| formula | case | method | remark | Al 2p3/2 relative binding energy (substrate line set to zero) [eV] |
|---|---|---|---|---|
| hydroxylated α-Al2O3(0001), with 5.1 terminal OH and 5.1 bridging OH per nm² | surface Al atom (bonded to 4 O, and to O of the adsorbate; 1.6 Å below the adsorbate-free surface's top heavy atom) beside intact adsorbed EtOH, coverage 0.73 per nm² | PBEsol ΔSCF on r2SCAN+rVV10 geometries | a bond of the surface opens | 0.76 |